DFT results

SnSSe (space group Cm), -0.8% biaxial strain in the (001) plane; PET-OMat-S+D3(BJ) (machine-learned potential); cell volume per atom 24.0 A^3/atom